{"compound": "TaP", "space_group": "I41md", "system": "free-standing 2.28 nm thick (001) film, 16 atomic layers, unlike faces with the top one Ta-terminated, 300 K, current along the more conductive in-plane <100> axis", "method": "RPBE on rescaled r²SCAN geometries", "remark": "not checked against measurements; functionals differ widely on its moments", "ballistic conductance per unit width for a Fermi level shift of -0.2 eV [G₀/nm]": 12.7, "ballistic conductance per unit width for a Fermi level shift of -0.1 eV [G₀/nm]": 10.7, "ballistic conductance per unit width for a Fermi level shift of +0.1 eV [G₀/nm]": 7.64, "ballistic conductance per unit width for a Fermi level shift of +0.2 eV [G₀/nm]": 6.59}